With r2SCAN+rVV10, we obtain for a C atom (bonded to 3 H and C) of intact adsorbed MeCHO on a-Al2O3 with OH coverage of 7.2 nm⁻² (adsorbed at a surface density of 0.90 × 10¹⁴ per cm²) (remark: one small patch, and a learned potential made the glass; the surface is metastable, as it has a lower form; at best metastable, as a reacted form is lower) a shortest C–H bond length of 1.09 angstrom, a longest C–H bond length of 1.10 angstrom, a r(C-C) of 1.47 angstrom and a height h above the top non-H atom of the adsorbate-free slab of 2.1 angstrom.

Calculations on the reaction MoCl5 → MoCl4* + Cl* at a full inhibitor layer of trimethoxy(phenyl)silane (bound by SiPh(OMe)3 → SiC8H11O2* + CH3O*; 1.1 per nm²) on clean (100) surface of TiN (1.78 nm² slab cell, gas phase at 10 Pa) with transition-state theory on r2SCAN+rVV10 (remark: not checked against measurements; its electronic state is in doubt; the product can fall back, so it assumes a further step that takes 1 s; with estimated vibrations) yield a log10 of the net turnover frequency in s⁻¹ at 250 °C, neglecting competing reactions of -4.5, a log10 of the net turnover frequency in s⁻¹ at 400 °C, neglecting competing reactions of -3.4 and a log10 of the net turnover frequency in s⁻¹ at 550 °C, neglecting competing reactions of -2.7.

With detailed balance with unit sticking on rev-vdW-DF2, we obtain for AlH2Cl adsorbed on Al3Sc(111) exposing both Al and Sc atoms (remark: this method missed its lab check on binding energies; some starts fell apart, so it may be short-lived) a log10 of the thermal desorption rate constant k_des in s⁻¹ at 200 °C of -0.8, a log10 of the thermal desorption rate constant k_des in s⁻¹ at 300 °C of 2.2 and a log10 of the thermal desorption rate constant k_des in s⁻¹ at 400 °C of 4.3.

Calculations on interstitial F in diamond-cubic Ge in Fd-3m (in the growth that favours it most, with chemical potentials relative to the elements of -3.29 eV for F) with r2SCAN with HSE06 band edges (remark: an unsure finite-size correction; a lower state may be missing; not checked against measurements) yield a defect formation energy of the +1 charge state for EF at the valence band edge of 1.64 eV, a defect formation energy of the -1 charge state for EF at the valence band edge of 1.67 eV and a ΔHf (EF = E_VBM + Eg/2) of 1.29 eV.

Calculations on an O atom (bonded to 3 In and 1 Zn at 1.92 to 2.27 Å) in amorphous oxide with a metal composition of In:Ga:Zn = 5:1:3 (pristine, quenched model 1) with LAK on r2SCAN geometries (remark: such values missed their lab check; a learned potential made the glass; the sign means little, as η is near 1) yield a ¹⁷O C_Q of -1.33 MHz.

With optB86b-vdW on r2SCAN geometries, we obtain for vacancy-assisted Cu migration in NbC in Fm-3m, No. 225 (substitutional on the C site, paired with V_C) (remark: not checked against measurements; activation energies built on it missed their lab check) a migration energy for three-dimensional diffusion of 2.69 eV and a highest transition-state energy among the impurity hops, referenced to the ground-state impurity–vacancy complex of 2.45 eV.

With transition-state theory on rev-vdW-DF2//r2SCAN+rVV10, we obtain for the reaction [CH3O3S]* + Hf(NMe2)4 → NMe2* + [CH3O3S]Hf(NMe2)3* (Hf(NMe2)4 = tetrakis(dimethylamido)hafnium) at a full inhibitor layer of methanesulfonic acid (bound by MeSO3H → CH3SO3* + ½ H2; 5.7 per nm²) on pristine Ru(0001) (1.57 nm² slab cell, gas phase at 10 Pa) (remark: not checked against measurements; a surface atom is drawn up, over an unknown barrier; from a constrained structure, not a true saddle; includes a rearrangement of the surface; the final products' energy is unknown; with estimated vibrations) a log10 of the net turnover frequency in s⁻¹ at 150 °C, neglecting competing reactions of -61.7, a log10 of the net turnover frequency in s⁻¹ at 250 °C, neglecting competing reactions of -51.2 and a log10 of the net turnover frequency in s⁻¹ at 350 °C, neglecting competing reactions of -44.0.

With binary-encounter-Bethe (BEB) theory on Hartree-Fock orbitals with an ωB97M-V threshold, we obtain for gaseous Al(iPr)Cl2 (name: dichloro(isopropyl)aluminium) (remark: not checked against measurements) a total electron ionization cross section at 12 eV of 0.284 Å², a total electron ionization cross section at 15 eV of 1.76 Å², a total electron ionization cross section at 20 eV of 5.79 Å², a total electron ionization cross section at 30 eV of 11.4 Å², a total electron ionization cross section at 50 eV of 15.8 Å² and a total electron ionization cross section at 70 eV of 16.7 Å².

Calculations on Ca/h-BN free-standing monolayer with a pentagon-heptagon grain boundary, tilt angle 21.8°, homoelemental N-N bonds (one Ca atom) with HSE06+rVV10 on r2SCAN+rVV10 geometries (remark: not checked against measurements) yield a permeation barrier through the sheet from the upper side, relative to the adsorption site where the atom lands of 3.38 eV and a through-sheet diffusion barrier from below, starting at the landing site of 4.23 eV.

Calculations on the reaction cyclo[CH(SiH3)CHCHCHCH]* → (Cp)* + SiH3* on Si-terminated TaSi2(10-12) with optB88-vdW//rev-vdW-DF2 (remark: not checked against measurements; an adsorbed state has a lower form, perhaps behind a barrier) yield a surface reaction energy ΔE, each adsorbate in its own cell of -0.49 eV.

Calculations on a Si dangling bond (backed by two Ge and one Si) near the interface of HfO2/SiO2 on Si0.75Ge0.25(001) strained to Si (0.6 Å into the Si0.75Ge0.25 from interface 4, the lower (001) face of Si0.75Ge0.25 against SiO2, total charge 0, reaction: Si• + H2 → Si-H + H) with HSE (remark: one path at one site in one model; the released atom ends up bonded, not free; an end point may not be fully relaxed; the path dips below its end; this method missed its lab check) yield a ΔE_rxn of 0.60 eV.

With optB88-vdW//rev-vdW-DF2, we obtain for Sc3P2 in Pnma, No. 62 (remark: not checked against measurements) a heat of formation at 298 K from solid scandium and black phosphorus, with harmonic phonons of -1.365 eV per atom.

With r2SCAN + Boltzmann transport with a constant relaxation time, we obtain for K in Im-3m, No. 229 (structure optimized with r2SCAN) (remark: this method missed its lab check on Hall coefficients for a constant mean free path) an ordinary RH at 295 K (low-field limit, negative if electron-like) of -4.78 ×10⁻¹⁰ m³/C.

With rev-vdW-DF2//r2SCAN+rVV10, we obtain for the etch reaction MgCl2(s) + DME(g) → MgCl2(DME)(g) (DME = 1,2-dimethoxyethane) of bulk MgCl2 in R-3m (remark: only r2SCAN+rVV10 has a lab check's verdict) an overall ΔE per removed atom of 0.73 eV.

Calculations on an N atom (in C6H15NSi; bonded to 2 C and Si) of reacted SiH3(NiPr2) (split into C6H15NSi (on Co) and 2 × H (on Co)) on bare Co(0001) surface (adsorbed at a surface density of 1.19 × 10¹⁴ per cm²) with RPBE ΔSCF on r2SCAN+rVV10 geometries (remark: not checked against measurements; other products may be lower; the hole is probably overscreened in this small cell) yield a chemical shift of the nitrogen 1s binding energy relative to nitrogen bound to 2 C and Si in SiH3(NiPr2) vapour, after adding the work function that the surface has before adsorption of -0.50 eV.

With HSE, we obtain for the Ir_C defect in diamond (C) (most favourable atomic arrangement for each defect charge) (remark: it may have changed its form) an E_f(ε) − E_f(0) for charge state q = -1 with EF at the VBM, biaxial strain ε = +2% in the (001) plane, most favorable orientation of -1838 meV.

With r2SCAN-D4//ωB97X-D3(BJ), we obtain for the gas-phase dissociative ionization e⁻ + ZnMe2 → ZnMe + CH3⁺ + 2 e⁻ (remark: not checked against measurements) an Eth (thermochemical, 0 K) of 13.09 eV.

With transition-state theory with Eckart tunneling on PBE0-D3(BJ)//ωB97X-D3(BJ), we obtain for the bimolecular gas-phase exchange SiHCl3 + AlCl3 → SiCl4 + AlHCl2 (remark: not checked against measurements) a decadic logarithm of the reaction rate constant in cm³ per molecule per second at 100 °C in the high-pressure limit of -25.2, a decadic logarithm of the reaction rate constant in cm³ per molecule per second at 200 °C in the high-pressure limit of -23.0, a decadic logarithm of the reaction rate constant in cm³ per molecule per second at 300 °C in the high-pressure limit of -21.6 and a decadic logarithm of the reaction rate constant in cm³ per molecule per second at 400 °C in the high-pressure limit of -20.6.

Calculations on Pt(MeCp)Me3 adsorbed on a free monolayer of MoS2 (coverage 0.72 per nm², intact) with r2SCAN+rVV10 yield a substrate deformation energy E_def,sub of 0.00 eV, a deformation energy of the adsorbate of 0.01 eV, an interaction energy between the distorted adsorbate and distorted surface of -0.56 eV and a ΔEc,nl on adsorption (nonlocal dispersion term) of -0.47 eV.

With B2GP-PLYP-D3(BJ)//ωB97X-D3(BJ), we obtain for gaseous Co(O2CH)2 (name: bis(formato)cobalt) (remark: not checked against measurements) a vertical IE of 10.57 eV and a vertical EA of 0.87 eV.

With r2SCAN+rVV10, we obtain for the reaction SiH2Cl2(g) → SiHCl2* + H* (dissociative adsorption) at the two atoms of one dimer (bare Ge and bare Ge) on otherwise hydrogen-terminated Si(001) 2x1 surface (2.36 nm² supercell) a ZPE contribution to the surface reaction barrier Ea, referenced to the adsorbed reactant of -0.04 eV, a difference in zero-point energy between the transition state and the separated reactants of -0.03 eV, a ZPE shift of the initial-state adsorption energy (before reaction) of 0.02 eV and a change in the product's energy relative to the separated reactants on including ZPE of 0.01 eV.

With B2GP-PLYP-D3(BJ)//ωB97X-D3(BJ), we obtain for the gas-phase dissociative ionization e⁻ + PH2(CF3) → PH2⁺ + CF3 + 2 e⁻ (remark: not checked against measurements) an Eth (thermochemical, 0 K) of 12.76 eV.

With a collision-limit estimate on ωB97M(2)//PBE0-D3(BJ), we obtain for the gas-phase reaction In(tBu)3 → In(tBu)2 + tBu (remark: not checked against measurements) a log10(k∞,max/s⁻¹) at 200 °C of -2.5, a log10(k∞,max/s⁻¹) at 300 °C of 1.6 and a log10(k∞,max/s⁻¹) at 400 °C of 4.5.

Calculations on YGa6 in P4/nbm (r2SCAN structure) with HSE yield a (ρ₀λ)_a, constant mean free path of 20.7 ×10⁻¹⁶ Ω m², a product of bulk resistivity and electron mean free path for current along c, with constant mean free path of 55.4 ×10⁻¹⁶ Ω m² and a product of bulk resistivity and electron mean free path ρ0λ (constant λ, conductivity averaged over directions) of 26.1 ×10⁻¹⁶ Ω m².